compound, functional, work of interfacial separation [J/m^2], shortest interatomic distance across the interface [angstrom], potential step due to the interface dipole [eV]
Pnma CaSnO3(001) on Pnma YScO3(001), r²SCAN+rVV10, 3.43, 2.06, 0.152